| Formula | System | Theory | Remark | Solute segregation energy from its most stable site in bulk Rh to the most favourable segregation site (negative for exothermic segregation) [eV] |
|---|---|---|---|---|
| C at the Σ11 (113)[11̄0] STGB of Rh (fcc) | GB solute coverage = 1.19 atoms nm⁻² | r2SCAN | this method missed its lab check | -0.30 |